Simulation summary

orthorhombic Y2Zr2Ir4AlGa in No. 21
functional: DFT-r2SCAN
average distance d_avg from Ga to the 8 nearest atoms: 2.780 Å